| Crystal | Symmetry | System | Method | Result |
|---|---|---|---|---|
| Ni2ZnGa | P4/mmm | (110) surface, 8.1 Å film | DFT (PBE) | work function 4.80 eV |
| rhombohedral SnHfZnMgO6 | No. 146 | - | SevenNet-0 (machine-learned potential) | bulk modulus 161 GPa |